{"compound": "A15 AuV3", "system": "+0.8% biaxial strain in the (110) plane", "method": "PET-MAD-S 1.6 (machine-learned potential)", "lowest zone-centre optic mode frequency (negative when imaginary) [cm⁻¹]": 75.32}
{"compound": "GaFe7", "space_group": "I4/mmm", "system": "-1.5% biaxial strain in the (110) plane", "method": "MACE-MPA-0 (machine-learned potential)", "lowest zone-centre optic mode frequency (negative when imaginary) [cm⁻¹]": 146.6}
{"compound": "defect chalcopyrite Ga2CdS4", "method": "MACE-MPA-0 (machine-learned potential)", "lowest zone-centre optic mode frequency (negative when imaginary) [cm⁻¹]": 76.94}
{"compound": "Sr2PdPtCd6", "space_group": "Amm2", "method": "r²SCAN", "lowest zone-centre optic mode frequency (negative when imaginary) [cm⁻¹]": 43.69}
{"compound": "GaPt5", "space_group": "Cmmm", "method": "PBEsol", "lowest zone-centre optic mode frequency (negative when imaginary) [cm⁻¹]": 88.05}
{"compound": "AgAu5Ga2", "space_group": "I4/mmm", "method": "PBEsol", "lowest zone-centre optic mode frequency (negative when imaginary) [cm⁻¹]": -42.60}
{"compound": "ordered CdI1.5Cl1.5", "space_group": "C2", "method": "PBEsol", "lowest zone-centre optic mode frequency (negative when imaginary) [cm⁻¹]": 22.55, "ε∞ (isotropic average)": 3.361, "direction-averaged n(0)": 1.833}
{"compound": "AlPt3", "space_group": "Fm-3m", "method": "PET-OMat-S (machine-learned potential)", "lowest zone-centre optic mode frequency (negative when imaginary) [cm⁻¹]": 81.85}
{"compound": "PtBa3O4", "space_group": "I4/mmm", "system": "+1% biaxial strain in the (001) plane, other dimensions held", "method": "r²SCAN", "lowest zone-centre optic mode frequency (negative when imaginary) [cm⁻¹]": 32.68, "ε∞ (isotropic average)": 4.984, "direction-averaged n(0)": 2.232, "double refraction (ne − no)": -0.209}
{"compound": "TlMn2AgTe4", "space_group": "I-42m", "method": "SevenNet-l3i5 (machine-learned potential)", "lowest zone-centre optic mode frequency (negative when imaginary) [cm⁻¹]": 36.85}
{"compound": "Y2Se2Te", "space_group": "Immm", "method": "GAM", "lowest zone-centre optic mode frequency (negative when imaginary) [cm⁻¹]": 41.02}
{"compound": "Hf3TiSe5Te3", "space_group": "P3m1", "system": "at 8 GPa", "method": "rVV10", "lowest zone-centre optic mode frequency (negative when imaginary) [cm⁻¹]": 26.58}